First-principles data

Compound	System	Method	Cell parameter a [angstrom]	Unit cell dimension c [angstrom]	Average bond length at the dopant site (4 nearest neighbors) [angstrom]	Change in average atomic volume [%]
2H-elemental silicon	substitutional Li impurity (LiSi), 1-in-48 replacement	r²SCAN	3.829	6.376	2.471	0.422